DFT results

crystal	space group	system	theory	remark	result
W3MoGe3Si5	P4mm	+2.4% biaxial strain in the (001) plane, other dimensions held	WC	-	density of states within about 0.4 eV of the Fermi level 0.171 states/eV per atom
Ti<sub>5</sub>CN<sub>4</sub>	I4/m	-	DFT (PBEsol)	doubtful: it includes the strain energy of another functional's geometry	formation energy -1.7 eV/atom
CuPt-ordered In<sub>0.5</sub>Al<sub>0.5</sub>P	-	-	PW91	doubtful: it includes the strain energy of another functional's geometry	formation energy -0.4 eV/atom
L12 ScIr<sub>3</sub>	Pm-3m	-	revPBE	-	elastic constant C44 160.7 GPa; Poisson's ratio (Hill average) 0.296; longitudinal speed of sound in a polycrystal 4.795 km/s; transverse speed of sound in a polycrystal 2.581 km/s; elastic Debye temperature 344.0 K
ordered Sn<sub>0.5</sub>Ge<sub>0.5</sub>Se	P4mm	-	DFT (LDA)	-	volume 24 Å³/atom
Ti<sub>2</sub>AlN MAX phase	-	-	PW91	-	density of states within about 0.2 eV of the Fermi level 0.480 states/eV per atom
Ge<sub>2</sub>SiC	Pmm2	at 7.5 GPa	DFT (PBEsol)	-	lattice constant a 3.475 Å; lattice constant b 3.504 Å; lattice constant c 15.34 Å; density 4.945 g/cm³; mean distance to the nearest neighbour 2.111 Å; shortest distance from Si to its first shell of neighbours 2.261 Å
Cd<sub>6</sub>S<sub>3</sub>SeTe<sub>2</sub>	P3m1	+1.5% biaxial strain in the (0001) plane	DFT (PBE)	-	lattice constant a 4.453 Å; lattice constant c 21.27 Å; density 5.023 g/cm³; mean distance to the nearest neighbour 2.645 Å; shortest distance from Cd to its first shell of neighbours 2.570 Å; longest distance from Cd to its first shell of neighbours 2.870 Å
ordered PbS<sub>0.25</sub>Se<sub>0.75</sub>	Pmm2	-	DFT (LDA)	doubtful	lowest optical phonon at the zone centre (negative if imaginary) 26.53 cm⁻¹
PtNi<sub>3</sub>Ge<sub>2</sub>Si<sub>2</sub>	Pm	-	SevenNet-l3i5 (machine-learned potential)	without LO-TO splitting	highest zone-center phonon 373 cm-1
TlIn	R-3m	-	WC	-	density of states within about 0.4 eV of the Fermi level 0.540 states/eV per atom
ordered Cd<sub>0.5</sub>Zn<sub>0.5</sub>S	P3m1	+2.4% biaxial strain in the (0001) plane	DFT (PBE)	-	computed smallest direct gap 1.317 eV
fluorite-type CoSi<sub>2</sub>	-	-	AM05	-	density of states within about 0.2 eV of the Fermi level 0.350 states/eV per atom; mean Fermi velocity 7.394 10⁵ m/s
Pb3HfTi2O9	Cmmm	at 2 GPa	DFT (LDA)	-	lattice constant a 5.566 Å; lattice constant b 16.69 Å; lattice constant c 3.962 Å; density 9.379 g/cm³; mean distance to the nearest neighbour 2.072 Å; shortest distance from Hf to its first shell of neighbours 1.981 Å
La<sub>2</sub>SSe<sub>2</sub>	P-6m2	-1.5% biaxial strain in the (10-10) plane	DFT (r2SCAN)	-	computed band gap 1.5 eV
rutile MnF2	P42/mnm	+3.6% biaxial strain in the (001) plane, other dimensions held	DFT (PBEsol)	not the ground state	magnetic moment 1.7 μB/atom
SrCeO<sub>3</sub>	P3m1	-4.5% biaxial strain in the (0001) plane	DFT (PBE)	-	strain normal to the (0001) plane 4.644 %
BaMg<sub>2</sub>Sb<sub>2</sub>	P-3m1	-	GW (G₀W₀@LDA)	-	computed band gap 1.4 eV
AuO<sub>2</sub>	I4<sub>1</sub>/amd	-	MACE-MPA-0 (machine-learned potential)	-	elastic Debye temperature 171.1 K
PbSn	Pm-3m	-	MACE-MPA-0 (machine-learned potential)	-	formation energy 0.1 eV/atom
IrMn	P4/mmm	+2.4% biaxial strain in the (001) plane, other dimensions held	DFT (PBEsol)	-	density of states within about 0.4 eV of the Fermi level 1.054 states/eV per atom; largest spin moment on one atom 2.417 μB; energy relative to the unstrained cell 23.23 meV/atom; mean in-plane stress, positive in tension 11.77 GPa
Mo5RuAl2	P-4m2	+1.6% biaxial strain in the (110) plane	DFT (PBE)	doubtful	density of states within about 0.2 eV of the Fermi level 0.608 states/eV per atom
Co<sub>2</sub>NiSi<sub>6</sub>	P-3m1	-	GFN1-xTB (tight binding)	without LO-TO splitting	highest zone-center phonon 365 cm-1
AgCuCl<sub>2</sub>	P3m1	at 2 GPa	GFN1-xTB (tight binding)	without LO-TO splitting	highest zone-center phonon 278 cm-1